Simulation summary

r2SCAN+D4 gives rhombohedral As3Te4 in R-3m a calculated VBM–CBM gap of 0.00 eV. DFT (r2SCAN) predicts that monoclinic Ta3ErO9 in P21/m (remark: 4f levels left out) has a calculated VBM–CBM gap of 3.94 eV. RPBE predicts that a (100)-oriented surface of cubic ordered Mg0.25Cd0.75Te in P-43m (remark: relaxed again to a volume 9% larger than its try's) has a RPBE adsorption energy of H of 1.44 eV. r2SCAN+rVV10 gives tetragonal HoTlTe4 in P4/nbm a formation energy from the elements of -0.81 eV atom⁻¹.